DFT results

1. Ni7Pd5, (100) film, ~12 Å thick ({10-12} of the parent hexagonal lattice), outermost Pd replaced by Fe: DFT (PBEsol) ⟨dNN⟩ 2.457 Å, thickness between the outermost atoms 10.05 Å, substituent–host NN distance in the slab 2.358 Å
2. ZrBi in P4/nmm, (001) surface, 12.5 Å film: r2SCAN meta-GGA ⟨dNN⟩ 3.026 Å, slab thickness between the outermost nuclei 10.56 Å, min. internuclear distance 3.022 Å